When the decomposition of surface-bound CH3CH2CH2C to surface-bound CH2CH2CH2C and hydrogen adatom on Ir(111) is calculated with harmonic transition-state theory on RPBE//rev-vdW-DF2, the decadic logarithm of the forward rate coefficient in s⁻¹ at 200 °C is 1.6, the decadic logarithm of the forward rate coefficient in s⁻¹ at 300 °C is 3.4, the decadic logarithm of the forward rate coefficient in s⁻¹ at 400 °C is 4.7 and the log10 of the site-normalized backward rate constant in s⁻¹ at unit coverages, 300 °C is 7.2.